Computed values

Formula	Case	Method	Change in zero-point energy from the adsorbed initial state to the transition state [eV]	Zero-point vibrational energy (ZPVE) correction to the transition state energy with respect to the isolated reactants [eV]	ZPE(adsorbed pre-reaction complex) − ZPE(separated reactants) [eV]
α-cristobalite SiO<sub>2</sub>(101) with a single-silanol surface concentration of 4.9 × 10¹⁴ cm⁻²	reaction Ge-O-H* + ZnEt2 → Ge-O-ZnEt* + C2H6 (next cycle's ligand exchange; following O-H* + GeCl4 → O-GeCl3* + HCl and then O-GeCl3* + H2O → O-GeCl2(OH)* + HCl and then O-GeCl2(OH)* + H2O → O-GeCl(OH)2* + HCl and then O-GeCl(OH)2* + H2O → O-Ge(OH)3* + HCl; the grafted Ge is bonded to one O of the surface), in-plane supercell area of 1.63 nm²	r²SCAN+rVV10	-0.13	-0.10	0.03